Compound & Symmetry & Case & Theory & Surface energy [J/m²] \\
\hline
Th4B2C4O & C2/m & (10-1) surface & r²SCAN & 1.50 \\
InGaTe & P3m1 & (01-12) surface & r²SCAN & 0.31 \\
PmHg$_2$Te & Cmcm & (101) surface & r2SCAN+rVV10 & 0.72 \\
LuWN$_2$ & Pnma & (102) surface & r2SCAN+rVV10 & 2.59 \\
SrPd3Zn2 & P6/mmm & (20-21) surface & r²SCAN & 1.19 \\
Li$_2$SrBr$_4$ & C2/m & (31-1) surface & r2SCAN+rVV10 & 0.26 \\
TaW$_8$ & I4/mmm & (110) surface & r2SCAN+rVV10 & 3.82 \\
Fe$_2$Be & I4/mcm & (110) surface & r²SCAN & 2.73 \\
erbium iron boride (ErFe4B) & P6/mmm, No. 191 & (11-23) facet & r²SCAN & 2.42 \\
Sc$_8$RuAg$_2$ & C2/m & (010) surface & r²SCAN & 1.39 \\
KLa$_2$NbO$_6$ & P2$_1$/c & (011) surface & r²SCAN & 0.78 \\
Th$_5$GeAs$_4$ & Immm & (105) surface & r²SCAN & 0.89 \\